Calculated properties

Formula  Symmetry  Method  Result
LaCr2Si2C  P4/mmm, no. 123  PBEsol+DMFT  maximum long-time d-shell magnetic moment in the paramagnetic phase 0.636 μ_B; largest instantaneous d-shell magnetic moment 1.994 μ_B; quasiparticle mass renormalization 1.639
Ti2PtAgAl2  P-6m2, no. 187  PBEsol  mean density of states in a window of roughly ±0.2 eV centred on EF 0.821 states/eV per atom; orientationally averaged unscreened plasma frequency 4.235 eV; intraband plasma frequency ωp (E ∥ ab) 2.630 eV; intraband plasma frequency ωp (E ∥ c) 6.324 eV; ρ0λ averaged over transport directions 10.10 10⁻¹⁶ Ω m²; in-plane ρλ product 24.70 10⁻¹⁶ Ω m²